Relaxed structures from a DFT study of Ti on Al's site near the interface of amorphous Al2O3 on amorphous InGaZnO4

They can include metastable forms and reference structures, such as a clean host or a free molecule. Learned potentials proposed many of the starting structures, and made any amorphous part.

A periodic cell (Al51Ga20In20O158TiZn20, charge +1), relaxed in r2SCAN:
270
Lattice="11 0 0 0 11 0 0 0 25.6374" pbc="T T T"
Ti 7.388 7.246 0.229
O 0.426 10.037 0.248
In 2.471 3.889 0.316
O 5.675 6.948 0.616
O 7.595 9.022 0.589
Zn 5.927 10.107 0.577
Zn 3.425 0.611 0.663
O 5.767 3.105 1.1
In 3.56 7.411 1.052
Ga 5.563 5.047 1.163
O 8.474 6.159 1.159
O 1.461 7.82 1.163
In 9.589 9.257 1.154
O 3.722 5.285 1.267
In 10.984 6.318 1.327
Zn 10.882 3.094 1.466
O 9.001 3.496 1.495
O 3.469 9.828 1.494
O 0.148 1.186 1.61
O 2.953 2.256 1.605
Zn 1.597 9.702 1.855
O 5.772 0.069 2.299
O 0.706 4.594 2.309
Ga 5.901 1.911 2.448
O 8.939 10.608 2.565
O 9.839 7.672 2.657
O 6.3 5.452 2.905
O 4.329 7.697 3.021
Ga 10.473 0.417 3.124
Zn 8.448 5.952 3.129
Ga 2.893 2.082 3.415
Zn 8.799 2.985 3.391
O 0.547 9.863 3.51
In 4.313 9.858 3.486
O 7.334 1.874 3.555
O 4.712 2.555 3.801
O 1.174 6.805 3.77
O 2.929 0.367 4.011
Ga 1.354 4.926 4.002
Zn 5.011 4.571 4.053
Ga 10.915 8.117 4.072
In 7.447 10.805 4.094
O 9.327 4.571 4.262
Zn 2.992 7.114 4.321
In 6.004 7.249 4.31
O 1.718 3.046 4.397
O 10.161 1.566 4.501
O 6.071 9.306 4.466
O 3.247 5.175 4.577
O 7.92 6.833 4.994
O 3.035 8.868 5.124
Zn 1.735 10.299 5.082
Ga 5.611 2.321 5.538
O 6.213 4.072 5.548
O 8.816 10.055 5.511
Zn 0.094 3.008 5.642
O 6.564 0.83 5.841
O 0.831 4.933 5.884
O 10.717 8.187 5.867
In 8.293 4.895 6.017
O 5.035 6.79 6.141
In 2.754 4.027 6.38
In 9.764 0.609 6.469
O 4.048 2.267 6.572
In 8.674 8.226 6.604
O 0.851 10.785 6.734
Zn 0.296 6.535 6.778
O 9.617 2.711 6.978
In 3.896 8.3 6.965
Zn 2.625 0.944 7.201
O 1.404 2.56 7.195
O 4.133 10.408 7.322
Zn 5.632 5.401 7.428
O 9.404 6.289 7.382
O 1.768 7.676 7.613
In 6.341 10.81 7.628
O 7.383 4.473 7.845
O 7.021 8.794 7.787
Ga 0.791 9.274 7.848
O 3.986 4.477 7.993
O 8.413 0.432 8.106
In 8.048 2.568 8.515
O 6.046 1.866 8.591
Ga 4.386 2.711 8.557
O 10.103 9.043 8.614
In 0.221 3.073 8.854
Zn 8.531 5.533 9.049
O 3.292 1.183 9.148
O 4.182 8.336 9.071
Ga 3.859 10.231 9.225
O 5.891 6.128 9.302
O 1.927 9.771 9.321
O 10.923 1.114 9.521
O 9.402 3.808 9.646
Zn 2.254 7.623 9.593
In 6.296 8.161 9.675
O 5.691 10.397 9.79
In 9.334 10.906 9.944
O 1.726 3.895 9.998
Ga 9.992 7.904 10.14
Zn 1.595 0.482 10.164
O 8.316 7.079 10.233
O 4.554 3.411 10.373
Ga 4.7 5.278 10.397
O 0.49 6.918 10.366
Zn 6.089 1.25 10.535
O 8.041 1.486 10.562
O 3.199 6.413 10.776
Ga 2.893 2.975 11.182
O 9.769 9.381 11.293
In 1.259 5.337 11.586
O 2.154 1.392 11.721
In 9.152 2.815 11.722
O 3.372 9.37 11.828
O 5.441 5.931 12.05
Zn 7.532 6.27 11.979
Ga 4.223 7.517 11.983
O 5.889 8.492 11.95
O 5.215 1.224 12.229
O 10.938 3.69 12.151
O 8.127 4.524 12.402
Zn 4.991 10.331 12.401
O 2.869 4.219 12.51
O 10.128 1.112 12.804
Ga 0.952 1.284 13.1
Ga 9.8 8.928 13.09
O 8.301 7.744 13.199
Ga 2.281 9.122 13.327
O 0.549 8.252 13.399
Zn 4.347 4.89 13.459
O 3.256 7.35 13.51
Ga 5.928 2.032 13.685
O 0.635 5.563 13.66
O 7.788 2.183 13.774
Ga 6.692 8.431 13.762
Al 10.992 3.972 13.899
O 1.507 10.748 13.936
O 5.873 3.832 14.018
Al 7.75 4.056 14.064
O 6.244 10.186 14.055
O 0.993 2.604 14.359
Al 0.668 6.959 14.637
O 9.489 9.919 14.582
In 9.297 1.049 14.806
O 9.473 3.842 14.84
O 7.465 5.572 15.039
O 3.115 9.232 15.1
O 5.748 7.608 15.219
Al 3.656 7.51 15.328
O 5.312 1.442 15.37
O 4.139 5.696 15.353
O 10.215 7.21 15.582
O 1.985 6.767 15.747
Al 1.943 10.42 15.677
Al 6.173 10.919 15.661
Al 5.835 5.683 15.843
O 3.066 3.403 15.856
Al 8.661 6.463 16.042
Al 9.837 8.948 16.036
Al 1.396 2.527 16.122
Al 2.485 5.06 16.126
O 7.817 0.276 16.221
O 2.228 0.991 16.314
Al 4.59 2.745 16.421
O 0.695 4.263 16.409
O 8.204 8.219 16.36
O 0.46 9.638 16.391
O 10.529 1.867 16.458
Al 9.842 3.574 16.688
O 5.746 4.085 16.787
O 5.535 9.746 16.797
Al 6.526 8.216 16.928
O 8.072 2.768 17.21
O 8.921 5.125 17.196
O 3.982 7.669 17.29
O 6.646 6.388 17.377
Al 7.297 4.28 17.614
O 2.721 10.133 17.695
Al 7.894 1.119 17.773
O 4.277 1.888 17.92
O 2.602 5.229 17.891
Al 4.204 9.309 17.862
O 1.53 2.527 18.113
Al 0.977 9.545 18.108
Al 2.614 1.013 18.155
Al 2.785 6.888 18.362
Al 1.134 4.312 18.494
O 10.258 3.47 18.558
O 1.383 7.906 18.574
O 10.195 9.054 18.598
O 6.485 0.494 18.665
Al 10.873 1.772 18.684
O 6.785 8.505 18.71
O 0.858 0.178 18.847
O 9.309 0.776 18.767
O 0.095 5.711 18.933
Al 7.217 6.793 19.131
O 7.479 4.675 19.331
Al 9.448 5.009 19.283
Al 10.699 7.406 19.3
Al 5.079 1.429 19.447
O 8.939 6.797 19.379
O 4.586 9.308 19.646
Al 9.466 10.263 19.667
Al 6.396 9.936 19.806
O 3.365 0.779 19.889
O 3.521 6.762 19.97
O 1.875 4.257 20.271
O 5.989 6.368 20.34
O 5.949 2.764 20.374
O 0.42 1.891 20.485
O 7.996 10.121 20.552
Al 0.949 0.174 20.725
Al 6.131 4.591 20.695
Al 4.883 7.716 20.824
O 2 9.703 20.822
O 5.616 0.298 20.923
Al 2.985 5.44 20.992
O 0.12 7.446 21.025
Al 3.702 10.322 20.981
O 9.719 4.724 21.07
O 10.42 10.358 21.101
Al 1.324 3.022 21.411
O 6.225 8.725 21.524
O 4.402 4.52 21.569
Al 6.551 1.653 21.676
Al 0.184 5.746 21.796
Al 1.69 8.142 21.785
O 3.667 8.41 22.026
O 1.952 6.312 22.104
O 8.231 2.159 22.179
O 7.125 4.689 22.236
Al 7.625 9.512 22.169
Al 8.741 3.906 22.285
O 2.713 2.415 22.377
O 0.991 0.415 22.548
O 0.615 4.044 22.608
O 3.822 10.938 22.739
Al 4.151 3.298 22.818
Al 10.635 10.211 22.869
O 9.113 9.049 23.009
O 7.104 0.022 23.112
O 5.549 2.204 23.058
Al 2.453 0.89 23.262
O 10.376 6.063 23.332
O 0.77 8.821 23.305
O 5.117 6.572 23.357
Al 6.575 5.739 23.557
Al 8.381 1.216 23.732
Al 4.295 8.057 23.672
Al 5.326 10.905 23.669
Al 9.543 7.491 23.751
O 9.241 3.878 24.032
O 7.839 6.927 24.058
O 9.929 0.463 24.174
Al 10.988 4.371 24.199
O 5.356 9.302 24.413
O 4.067 3.453 24.583
O 2.899 8.02 24.756
O 2.095 0.777 24.935
O 7.462 2.053 24.976
Al 5.645 2.517 24.979
Al 1.131 8.45 25.04
O 6.629 4.703 25.072
O 5.113 0.788 25.224
O 0.454 2.8 25.202
Al 0.368 0.915 25.417
O 0.966 5.3 25.362
O 10.29 7.794 25.351
Ga 8.168 3.688 25.559

A periodic cell (Al51Ga20In20O158TiZn20, charge +1), relaxed in r2SCAN:
270
Lattice="11 0 0 0 11 0 0 0 25.6374" pbc="T T T"
O 7.532 9.418 0.2
O 0.236 9.899 0.218
Ga 8.294 3.728 0.326
In 2.527 3.88 0.482
Zn 6.889 0.227 0.646
Zn 3.543 0.498 0.654
O 5.647 7.139 0.706
Ga 5.623 5.198 1.118
O 8.924 5.317 1.107
In 3.462 7.469 1.08
In 9.384 9.045 1.062
O 5.773 3.203 1.183
In 10.917 6.109 1.213
O 1.295 7.744 1.185
O 3.774 5.352 1.267
O 3.305 9.743 1.522
O 3.052 2.158 1.631
O 9.07 2.639 1.617
O 0.385 0.917 1.748
Zn 10.97 2.846 1.685
Zn 1.426 9.684 1.851
O 0.904 4.432 2.197
O 5.755 0.242 2.294
O 8.751 10.565 2.43
O 9.602 7.512 2.545
Ga 5.74 2.066 2.568
O 6.338 5.509 2.872
Zn 8.404 5.789 2.981
Ga 10.317 0.264 3.091
O 4.241 7.646 3.067
Ga 2.796 1.988 3.43
In 4.235 9.826 3.435
Zn 8.805 2.845 3.521
O 0.357 9.704 3.505
O 1.015 6.677 3.705
O 7.125 2.019 3.783
O 4.55 2.632 3.895
Zn 4.958 4.644 4.022
Ga 1.305 4.835 3.988
Ga 10.709 7.954 3.973
O 2.849 0.292 4.064
In 7.34 10.876 4.117
O 9.316 4.517 4.26
Zn 2.835 7.084 4.289
In 5.981 7.279 4.293
O 1.592 2.962 4.373
O 5.992 9.341 4.402
O 10.06 1.438 4.476
O 3.171 5.152 4.571
O 7.883 6.848 4.991
Zn 1.581 10.163 5.041
O 2.938 8.806 5.121
Ga 5.652 2.369 5.519
O 6.151 4.164 5.536
O 8.735 10.03 5.46
Zn 0.083 2.935 5.678
O 10.62 8.097 5.772
O 6.526 0.835 5.915
O 0.816 4.888 5.905
In 8.252 4.947 5.977
O 5.015 6.796 6.127
In 2.75 4.026 6.402
In 9.729 0.524 6.471
O 4.083 2.294 6.596
In 8.628 8.206 6.579
Zn 0.257 6.519 6.748
O 0.797 10.735 6.725
In 3.846 8.281 6.941
O 9.66 2.614 7.002
Zn 2.674 0.915 7.15
O 1.441 2.513 7.198
O 4.091 10.385 7.32
Zn 5.618 5.383 7.39
O 9.369 6.28 7.387
O 1.713 7.675 7.612
In 6.312 10.798 7.664
O 7.384 4.426 7.807
O 6.996 8.785 7.779
Ga 0.785 9.287 7.902
O 3.971 4.492 8.023
O 8.397 0.394 8.126
In 8.054 2.54 8.5
O 6.046 1.858 8.621
Ga 4.384 2.705 8.555
O 10.085 9.037 8.617
In 0.223 3.042 8.835
Zn 8.498 5.51 9.033
O 3.3 1.165 9.149
O 4.164 8.314 9.052
Ga 3.841 10.209 9.233
O 5.906 6.106 9.279
O 1.918 9.761 9.357
O 10.924 1.105 9.553
O 9.4 3.794 9.632
Zn 2.24 7.598 9.579
In 6.283 8.14 9.654
O 5.674 10.374 9.801
O 1.714 3.884 9.996
In 9.331 10.902 9.961
Ga 9.975 7.889 10.131
Zn 1.614 0.502 10.16
O 8.301 7.067 10.226
O 4.555 3.412 10.374
Ga 4.693 5.278 10.37
O 0.48 6.915 10.368
Zn 6.089 1.252 10.532
O 8.043 1.482 10.575
O 3.197 6.415 10.776
Ga 2.9 2.986 11.181
O 9.764 9.367 11.291
In 1.259 5.338 11.573
O 2.175 1.402 11.726
In 9.15 2.837 11.707
O 3.392 9.384 11.819
O 5.436 5.935 12.032
Zn 7.525 6.289 11.971
Ga 4.227 7.52 11.982
O 5.901 8.49 11.964
O 5.23 1.227 12.226
O 10.925 3.723 12.157
O 8.128 4.549 12.404
Zn 5.019 10.333 12.386
O 2.873 4.23 12.51
O 10.142 1.128 12.791
Ga 0.962 1.305 13.088
Ga 9.817 8.932 13.085
O 8.318 7.754 13.214
Ga 2.305 9.158 13.323
O 0.578 8.282 13.395
Zn 4.358 4.897 13.456
O 3.27 7.387 13.521
Ga 5.96 2.045 13.661
O 0.673 5.586 13.661
O 7.816 2.217 13.767
Ga 6.711 8.455 13.764
Al 0 4.008 13.901
O 1.529 10.779 13.939
O 5.881 3.842 14.025
Al 7.755 4.091 14.067
O 6.274 10.21 14.059
O 0.988 2.626 14.348
Al 0.708 6.988 14.625
O 9.518 9.944 14.569
In 9.325 1.074 14.786
O 9.481 3.889 14.848
O 7.48 5.613 15.046
O 3.147 9.277 15.105
O 5.779 7.652 15.243
O 5.343 1.472 15.349
Al 3.677 7.555 15.334
O 4.165 5.746 15.353
O 10.245 7.247 15.554
Al 1.979 10.471 15.674
Al 6.202 10.954 15.661
O 3.098 3.453 15.816
O 2.006 6.813 15.765
Al 5.859 5.767 15.86
Al 8.694 6.509 16.025
Al 9.879 8.978 16.013
Al 1.426 2.579 16.095
Al 2.515 5.102 16.12
O 7.849 0.333 16.208
O 2.262 1.051 16.293
Al 4.647 2.82 16.356
O 0.724 4.304 16.375
O 8.253 8.261 16.386
O 0.492 9.681 16.395
O 10.549 1.907 16.466
Al 9.85 3.617 16.676
O 5.779 4.16 16.775
O 5.572 9.785 16.816
Al 6.574 8.264 16.962
O 8.09 2.84 17.236
O 8.944 5.191 17.205
O 4 7.71 17.306
O 6.674 6.448 17.41
Al 7.312 4.367 17.625
O 2.763 10.219 17.687
Al 7.936 1.175 17.76
O 4.361 1.986 17.867
O 2.618 5.247 17.897
Al 4.221 9.355 17.862
Al 2.691 1.119 18.116
O 1.569 2.59 18.099
Al 1.017 9.609 18.104
Al 1.109 4.363 18.448
Al 2.806 6.911 18.366
O 10.306 3.526 18.514
O 6.527 0.554 18.638
Al 10.903 1.81 18.633
O 1.47 8.004 18.638
O 10.261 9.075 18.641
O 9.349 0.8 18.748
O 6.812 8.558 18.745
O 0.107 5.806 18.778
O 0.889 0.226 18.852
Al 9.492 5.086 19.232
Al 7.263 6.847 19.203
O 7.51 4.803 19.336
Al 10.793 7.44 19.338
Al 5.191 1.584 19.406
O 9.004 6.881 19.49
O 4.569 9.391 19.663
Al 9.494 10.293 19.665
O 3.42 1.01 19.833
Al 6.41 10.013 19.798
O 3.526 6.727 19.97
O 6.09 2.831 20.398
O 1.726 4.36 20.36
O 6.01 6.453 20.422
O 0.401 1.933 20.451
O 8.014 10.213 20.548
Al 0.941 0.251 20.723
Al 6.225 4.649 20.751
Al 4.842 7.805 20.827
O 5.608 0.415 20.866
O 9.854 4.699 20.941
O 2.156 9.923 20.854
Al 3.839 10.651 20.905
Al 3.023 5.387 20.974
O 0.493 7.29 21.052
O 10.492 10.283 21.093
Al 1.266 3.018 21.451
O 6.163 8.857 21.522
O 4.461 4.519 21.553
Al 6.637 1.705 21.786
Al 1.71 8.453 21.75
Al 0.223 5.643 21.869
O 3.495 8.113 22.071
O 8.31 2.332 22.237
Al 7.586 9.654 22.163
O 7.245 4.814 22.279
O 2.677 2.471 22.44
Al 8.941 4.159 22.368
O 0.948 0.516 22.543
O 2.215 5.901 22.494
O 3.861 0.022 22.709
O 0.394 3.9 22.68
Al 4.139 3.355 22.869
Al 10.582 10.273 22.902
O 7.01 0.149 23.032
O 9.052 9.068 22.997
O 5.625 2.415 23.098
O 9.906 5.939 23.078
Al 2.438 0.881 23.293
O 0.772 8.906 23.277
Al 3.415 6.943 23.406
Al 6.572 5.646 23.678
O 5.021 6.378 23.691
Al 9.293 7.429 23.721
Al 5.321 10.906 23.709
Al 8.652 1.694 23.874
O 7.58 7.071 24.074
O 9.961 0.525 24.201
O 9.283 3.537 24.224
O 5.264 9.276 24.344
Al 0.058 3.912 24.378
O 4.029 3.485 24.637
O 2.648 7.718 24.753
O 2.124 0.525 24.95
Al 5.692 2.667 25.013
Al 0.963 8.358 25.035
O 6.66 4.554 25.104
Ti 6.385 8.166 25.084
O 5.161 0.868 25.209
O 7.477 1.945 25.199
O 0.952 5.13 25.246
O 10.218 7.643 25.22
O 0.569 2.557 25.374
Al 0.42 0.726 25.51

A periodic cell (Al51Ga20In20O158TiZn20, charge +1), relaxed in r2SCAN:
270
Lattice="11 0 0 0 11 0 0 0 25.6374" pbc="T T T"
O 7.586 9.479 0.197
O 0.286 9.989 0.235
Ga 8.374 3.962 0.352
In 2.609 3.985 0.494
Zn 6.961 0.284 0.697
Zn 3.553 0.601 0.705
O 5.787 7.252 0.817
Ga 5.714 5.233 1.111
In 3.56 7.573 1.082
O 1.424 7.809 1.143
In 9.434 9.123 1.081
O 3.864 5.478 1.229
O 9.052 5.486 1.172
O 5.649 3.199 1.305
In 0.032 6.211 1.253
O 9.105 2.792 1.587
Zn 0.017 2.953 1.65
O 3.364 9.847 1.587
O 0.377 1.023 1.739
O 2.987 2.235 1.659
Zn 1.484 9.75 1.857
O 0.99 4.505 2.198
O 5.854 0.241 2.391
O 8.789 10.647 2.438
Ga 5.809 2.068 2.649
O 9.665 7.637 2.589
O 6.395 5.548 2.897
Zn 8.484 5.896 3.035
Ga 10.359 0.341 3.098
O 4.288 7.716 3.086
Ga 2.832 2.048 3.46
Zn 8.851 2.915 3.498
O 0.415 9.787 3.51
In 4.291 9.884 3.498
O 1.046 6.74 3.691
O 7.204 2.066 3.838
O 4.59 2.652 3.947
Zn 5.005 4.665 4.008
Ga 1.349 4.891 3.999
Ga 10.767 8.044 4.013
O 2.907 0.361 4.126
In 7.381 10.901 4.148
O 9.381 4.559 4.291
Zn 2.876 7.128 4.279
In 6.022 7.309 4.301
O 1.629 3.023 4.399
O 10.101 1.495 4.495
O 6.029 9.367 4.497
O 3.216 5.197 4.574
O 7.934 6.88 4.997
O 2.953 8.84 5.139
Zn 1.627 10.229 5.055
O 8.789 10.059 5.471
Ga 5.682 2.405 5.564
O 6.171 4.204 5.563
Zn 0.096 2.989 5.669
O 10.671 8.149 5.814
O 6.552 0.868 5.945
O 0.856 4.935 5.913
In 8.279 4.971 5.987
O 5.053 6.82 6.136
In 2.779 4.059 6.411
In 9.764 0.562 6.486
O 4.108 2.328 6.629
In 8.66 8.241 6.602
O 0.826 10.766 6.742
Zn 0.276 6.54 6.768
In 3.873 8.293 6.947
O 9.694 2.646 7.029
Zn 2.695 0.936 7.144
O 1.466 2.541 7.188
O 4.12 10.397 7.33
Zn 5.642 5.39 7.381
O 9.39 6.304 7.399
O 1.742 7.675 7.619
In 6.326 10.817 7.685
O 7.415 4.43 7.815
O 7.026 8.812 7.805
Ga 0.796 9.283 7.877
O 8.417 0.412 8.133
O 3.99 4.517 8.063
In 8.067 2.549 8.519
O 6.055 1.872 8.648
Ga 4.388 2.708 8.575
O 10.098 9.037 8.607
In 0.229 3.049 8.809
Zn 8.519 5.513 9.037
O 3.3 1.166 9.141
O 4.179 8.317 9.062
Ga 3.848 10.211 9.236
O 5.92 6.108 9.27
O 1.925 9.753 9.346
O 10.916 1.118 9.551
O 9.426 3.808 9.65
Zn 2.235 7.598 9.584
In 6.293 8.14 9.659
O 5.67 10.389 9.835
O 1.7 3.877 10.003
In 9.331 10.91 9.978
Zn 1.609 0.501 10.119
Ga 9.976 7.884 10.114
O 8.303 7.06 10.23
Ga 4.667 5.271 10.306
O 4.538 3.402 10.396
O 0.472 6.901 10.368
Zn 6.09 1.276 10.565
O 8.044 1.496 10.58
O 3.181 6.39 10.762
Ga 2.877 2.972 11.189
O 9.749 9.351 11.281
In 1.215 5.307 11.582
O 2.178 1.365 11.703
In 9.197 2.834 11.692
O 3.384 9.347 11.813
Zn 7.513 6.243 11.949
O 5.89 8.466 11.949
O 5.422 5.91 12.001
Ga 4.215 7.49 11.96
O 10.972 3.646 12.232
O 5.206 1.216 12.253
O 8.116 4.502 12.382
Zn 5.012 10.315 12.351
O 2.827 4.196 12.537
O 10.11 1.062 12.745
Ga 0.93 1.256 13.028
Ga 9.795 8.902 13.067
O 8.302 7.71 13.207
Ga 2.288 9.108 13.304
Zn 4.351 4.865 13.393
O 0.551 8.252 13.393
O 3.25 7.35 13.5
O 0.624 5.573 13.642
Ga 5.911 2.028 13.704
Ga 6.69 8.414 13.737
O 7.766 2.16 13.782
O 1.508 10.729 13.898
O 5.869 3.839 14.033
Al 0.069 3.959 14.008
Al 7.763 4.026 14.041
O 6.252 10.164 14.057
O 0.987 2.487 14.352
O 9.489 9.917 14.548
Al 0.674 6.96 14.623
In 9.318 1.054 14.755
O 9.463 3.791 14.815
O 7.476 5.54 15.027
O 3.09 9.212 15.128
O 5.731 7.576 15.196
O 4.112 5.665 15.326
Al 3.639 7.48 15.307
O 5.321 1.424 15.4
O 10.223 7.222 15.571
Al 1.902 10.418 15.625
Al 6.204 10.908 15.653
Al 5.818 5.615 15.774
O 1.974 6.752 15.756
O 3.067 3.361 15.857
Al 8.673 6.459 15.996
Al 9.821 8.955 15.997
Al 1.406 2.485 16.101
O 0.673 4.236 16.148
Al 2.453 5.017 16.085
O 7.855 0.269 16.205
O 2.229 0.946 16.344
O 8.192 8.207 16.324
Al 4.583 2.715 16.447
O 0.437 9.655 16.39
O 10.53 1.845 16.483
Al 9.854 3.574 16.643
O 5.736 4.057 16.78
O 5.546 9.734 16.794
Al 6.505 8.168 16.866
O 8.103 2.812 17.162
O 8.952 5.142 17.172
O 6.637 6.346 17.335
O 3.962 7.635 17.285
Al 7.3 4.315 17.566
Al 7.949 1.175 17.712
Al 4.182 9.282 17.805
O 2.717 10.122 17.783
O 2.533 5.191 17.863
O 4.252 1.899 17.973
O 1.535 2.551 18.092
Al 0.955 9.564 18.105
Al 2.606 1.003 18.183
Al 2.708 6.863 18.306
O 10.302 3.493 18.508
O 6.499 0.612 18.57
Al 1.164 4.284 18.634
O 1.333 7.91 18.555
O 10.178 9.085 18.619
Al 10.874 1.783 18.663
O 6.775 8.481 18.656
O 9.292 0.81 18.796
O 0.847 0.197 18.854
O 0.125 5.71 18.965
Al 7.212 6.762 19.066
Al 9.455 4.994 19.24
O 7.465 4.673 19.296
O 8.927 6.779 19.308
Al 10.654 7.409 19.259
Al 5.061 1.48 19.508
Al 6.428 10.08 19.529
O 4.668 9.309 19.602
Al 9.454 10.288 19.688
O 3.447 6.769 19.934
O 3.324 0.796 19.95
O 5.913 6.341 20.232
O 1.917 4.259 20.351
O 0.464 1.943 20.47
O 5.938 2.768 20.485
O 7.921 10.016 20.472
Al 4.857 7.74 20.603
Al 0.976 0.219 20.729
Al 6.162 4.578 20.701
O 5.624 0.256 20.823
O 2 9.697 20.849
O 9.744 4.686 20.988
O 10.971 7.477 21.009
Al 3.744 10.334 21.019
Al 2.959 5.505 21.06
O 10.395 10.459 21.121
Al 1.329 3.028 21.492
O 4.412 4.659 21.705
Al 1.449 8.207 21.742
Al 6.628 1.621 21.813
Al 0.058 5.763 21.789
O 6.555 8.179 21.818
O 3.88 8.498 21.905
O 1.849 6.421 22.095
O 7.164 5.055 22.176
Al 7.632 9.569 22.155
O 8.2 2.448 22.318
O 1.036 0.479 22.534
O 2.722 2.501 22.511
Al 8.796 4.315 22.455
O 0.547 4.081 22.649
Al 6.63 6.639 22.799
O 3.865 10.985 22.774
O 6.992 0.073 22.93
Al 4.199 3.373 22.939
Al 10.594 10.347 22.912
O 9.116 9.167 23.034
O 5.55 2.215 23.13
O 9.841 5.987 23.096
Al 2.482 0.912 23.321
O 0.701 8.88 23.281
Al 4.133 8.247 23.609
Al 5.367 0.145 23.753
O 5.224 6.892 23.797
Al 9.443 7.549 23.761
Al 8.733 1.847 23.936
O 7.732 7.196 24.103
O 10.027 0.641 24.189
O 9.337 3.644 24.218
Al 0.138 4.043 24.338
O 5.307 9.408 24.344
O 4.132 3.561 24.681
O 2.821 8.175 24.731
O 2.153 0.602 24.978
Al 1.05 8.479 25.04
Ti 6.491 8.158 25.13
O 7.511 1.915 25.205
Al 5.784 2.764 25.157
O 1.034 5.238 25.244
O 5.197 0.937 25.333
O 0.605 2.663 25.337
O 6.735 4.514 25.285
O 10.318 7.718 25.276
Al 0.452 0.829 25.518
